DFT results

## the reaction NH* → H* + N* on Mo(110) precovered with 12.5 NH per nm², 1.12 nm² cell
RPBE//rev-vdW-DF2 results
activation energy of the reverse reaction from the separately adsorbed products: 1.48 eV
coverage-induced shift of the transition-state energy from its clean-surface value, both relative to the gas phase: 1.29 eV

## elementary step RuOF* → RuO* + F* on B-covered Ru(0001) with 23.6 preadsorbed B atoms per nm², supercell area of 1.02 nm²
RPBE//rev-vdW-DF2 results
remark: the surface itself rearranges; the layer rearranges into a lower form than its reference; the layer has a lower arrangement that the search missed; the search may have missed a lower arrangement of the layer; only an estimate, as no saddle converged
activation energy of the reverse reaction from the separately adsorbed products: 1.16 eV

## HF(ads) → F(ads) + H(ads) on Rh(111) with 13.9 F atoms per nm² preadsorbed, supercell area of 1.01 nm²
RPBE//rev-vdW-DF2 results
remark: an adsorbed atom has sunk below the surface; the products may have a lower form, or attract
activation energy of the reverse reaction from the separately adsorbed products: 0.00 eV